Calculated properties

| Formula | Symmetry | Theory | Bulk modulus [GPa] |
|---|---|---|---|
| Ti₂MnIr₂CuGa₂ | P4̄m2 | MACE-MPA-0 (machine-learned potential) | 170 |
| Tl₂SnPbBr₆ | R3 | SevenNet-l3i5 (machine-learned potential) | 9 |
| MgPt₂In | I4/mmm | optB88-vdW | 145 |
| YHf₂Al₆ | P6/mmm | PBEsol | 104 |
| TiAgZnCd | P4mm | PBEsol | 109 |
| NbCo₂B₄ | Immm | PET-OMat-S (machine-learned potential) | 285 |
| YAu₂Zn₃ | P6/mmm | SevenNet-l3i5 (machine-learned potential) | 98 |
| AgLa₂ | P4/mmm | MACE-MPA-0 (machine-learned potential) | 38 |
| Ta2MoN3 | P-62c | PET-OMat-S (machine-learned potential) | 305 |
| CsRbLa₂O₄ | P6̄m2 | PBEsol | 71 |
| Cr₅Cu | Cmmm | PBEsol | 259 |
| TaNbPt₂Au₈ | C2/m | PBEsol | 201 |